DFT results

TiAl3-type TaPd3, +3.6% [100] uniaxial strain, lateral dimensions fixed
functional: DFT (PBEsol)
lowest optical phonon frequency at Γ (imaginary shown as negative): 110.0 cm^-1

cubic Y2Sc6N [Fm-3m, no. 225]
functional: SevenNet-0 (machine-learned potential)
mean atomic volume: 23.8 Å³/atom

tetragonal Zr2CuAs4 [P-4m2, no. 115]
functional: DFT-LDA
mean density of states in a window of roughly ±0.2 eV centred on EF: 0.248 states/eV per atom

tetragonal LiSr2NS [P4/mmm, no. 123], with the lattice vectors of LiCa2NS
functional: WC
mean density of states in a window of roughly ±0.2 eV centred on EF: 0.114 states/eV per atom

trigonal SnTaGe2 [P3m1, no. 156]
functional: revTPSS
remark: doubtful: it includes the strain energy of another functional's geometry
heat of formation: 0.30 eV/atom

rhombohedral Na2Li2CaP2 [R-3m, no. 166], under uniaxial strain of -0.8% in the [1-100] direction
functional: r2SCAN meta-GGA
remark: without LO-TO splitting
highest-frequency Γ mode without LO–TO splitting: 419 cm^-1

tetragonal ScBi2O4Br [P4/mmm, no. 123]
functional: r2SCAN meta-GGA
heat of formation: -2.09 eV/atom

C11b Ti2Pd, (100) in-plane biaxial strain of -4.5%, no out-of-plane cell relaxation
functional: r2SCAN meta-GGA
average nearest-neighbor distance: 2.654 angstrom
shortest center-to-vertex distance in the Pd coordination polyhedron: 2.654 angstrom
first-shell Pd bond distance (max.): 2.654 angstrom

tetragonal Cd4SSe3 [I-42m, no. 121]
functional: HSE06 hybrid DFT
theoretical band-gap energy: 1.61 eV

tetragonal HfNbRuZn [I4/mmm, no. 139], +2.25% shear deformation between [001] and [110]
functional: HISS
theoretical band-gap energy: 0.00 eV

orthorhombic SrMgPtSi2 [F222, no. 22]
functional: DFT (PBEsol)
theoretical band-gap energy: 0.00 eV

In2CN2O2 [P63/mmc]
functional: DFT (PBEsol)
lowest optical phonon frequency at Γ (imaginary shown as negative): 20.33 cm^-1
average ε∞: 4.914
polarization-averaged long-wavelength refractive index: 2.217
extraordinary minus ordinary refractive index: 0.468